First-principles data

## wurtzite cadmium monosulfide (P6$_{3}$mc), uniaxial [0001] strain of +2%, laterally clamped
DFT (r2SCAN) results
average nearest-neighbor distance ⟨d$_{NN}$⟩: 2.560 Å
distance from cadmium to the closest atom in its first coordination shell: 2.560 Å
first-shell Cd bond distance (max.): 2.572 Å